Task: estimate the DFT-PBEsol result for V5Fe2Ru [Cmmm].
Answer: computed band gap 0.0 eV